Simulation summary

L12 FePd3 (Pm-3m) by BLYP => volume per atom 15.6 Å³ per atom